DFT results

Crystal, Space group, Theory, γ_surf [J m-2]
monoclinic Bi4Rb2Se7(3 1 -1) surface, P2_1/m, DFT (r2SCAN), 0.3